{"compound": "(11-21)-oriented hexagonal niobium disilicide surface", "method": "RPBE", "remark": "on (11−21), N next to Nb, H to Nb and Si", "RPBE activation energy for NH3 dissociation from the gas phase [eV]": 0.26, "dissociation barrier of adsorbed NH3 (RPBE) [eV]": 1.24, "RPBE energy of the NH3 dissociation transition state relative to the gas-phase molecule and clean surface [eV]": 0.255, "RPBE dissociative adsorption energy of NH3 (adjacent fragments) [eV]": -0.52}
{"compound": "(0001)-oriented rhombohedral Co4MgTi3 surface", "space_group": "No. 166", "method": "RPBE", "remark": "on the Co side of (0001), with the saddle 0.14 eV below the gas", "RPBE activation energy for NH3 dissociation from the gas phase [eV]": 0.00}
{"compound": "(01-12)-oriented L11 CuNi surface", "method": "RPBE", "remark": "on (01−12), next to Ni", "RPBE activation energy for NH3 dissociation from the gas phase [eV]": 0.75, "dissociation barrier of adsorbed NH3 (RPBE) [eV]": 1.15, "RPBE energy of the NH3 dissociation transition state relative to the gas-phase molecule and clean surface [eV]": 0.75}
{"compound": "(101)-oriented tetragonal Bi8La4Zn3 surface", "space_group": "No. 121", "method": "RPBE", "remark": "on (101), N next to La, H to Bi and La", "RPBE activation energy for NH3 dissociation from the gas phase [eV]": 0.60, "dissociation barrier of adsorbed NH3 (RPBE) [eV]": 1.28, "RPBE energy of the NH3 dissociation transition state relative to the gas-phase molecule and clean surface [eV]": 0.601, "RPBE dissociative adsorption energy of NH3 (adjacent fragments) [eV]": 0.31}
{"compound": "(110)-oriented orthorhombic CoNi2 surface", "space_group": "No. 71", "method": "RPBE", "remark": "on (110), N next to Co and Ni, H to Co", "RPBE activation energy for NH3 dissociation from the gas phase [eV]": 0.90, "dissociation barrier of adsorbed NH3 (RPBE) [eV]": 1.33, "RPBE energy of the NH3 dissociation transition state relative to the gas-phase molecule and clean surface [eV]": 0.899}
{"compound": "Tm4Ni3Ga", "space_group": "Pmm2", "system": "(001) surface", "method": "RPBE", "remark": "on the first side of (001), N next to Tm, H to Ni and Tm", "RPBE activation energy for NH3 dissociation from the gas phase [eV]": 0.12, "dissociation barrier of adsorbed NH3 (RPBE) [eV]": 0.71, "RPBE energy of the NH3 dissociation transition state relative to the gas-phase molecule and clean surface [eV]": 0.12, "RPBE dissociative adsorption energy of NH3 (adjacent fragments) [eV]": -1.53}